{"formula": "Ti2NbWC4", "sg": "P2/m", "xc": "anisotropic Eliashberg theory in r2SCAN", "superconducting temperature by anisotropic Eliashberg theory in r2SCAN [K]": 12.1}
{"formula": "RbAu₂PO₄", "sg": "I4̄2d", "xc": "r²SCAN", "density [g/cm³]": 4.03, "energy above competing phases [meV/atom]": 159, "cohesive energy [eV/atom]": 4.19}
{"formula": "LiWN2", "sg": "P63/mmc", "case": "(10-14) surface", "xc": "r²SCAN", "work function [eV]": 4.68}
{"formula": "V₃Ru₅CuGe", "sg": "R3̄m", "xc": "r²SCAN", "density [g/cm³]": 10.01, "energy above competing phases [meV/atom]": -15, "cohesive energy [eV/atom]": 5.67, "states at Fermi level [per eV per atom]": 0.19}
{"formula": "AlSbO₄", "sg": "I4₁md", "xc": "r2SCAN, quasi-harmonic to first order", "mean linear thermal expansion at 300 K by r2SCAN [10⁻⁶/K]": 4.6, "mean linear thermal expansion from 300 to 1000 K by r2SCAN [10⁻⁶/K]": 6.3, "mean Grüneisen parameter at 300 K by r2SCAN": 1.07, "thermal pressure coefficient at 300 K by r2SCAN [MPa/K]": 2.94}
{"formula": "Al₄SiS₈", "sg": "I4̄m2", "xc": "r²SCAN", "net moment [μB per atom]": 0.00}
{"formula": "Sc₂Cu₂In", "sg": "P4/mbm", "xc": "r²SCAN", "net moment [μB per atom]": 0.00}
{"formula": "KAuBiBr", "sg": "P3̄m1", "xc": "optB86b-vdW", "volume [Å³ per atom]": 41.6}